the gas-phase ion-pair formation e⁻ + MgH(tBu) → Mg(tBu)⁺ + H⁻ + e⁻ was studied in PBE0-D3(BJ)//ωB97X-D3(BJ) (remark: not checked against measurements), where its thermodynamic threshold energy at 0 K equals 8.33 eV.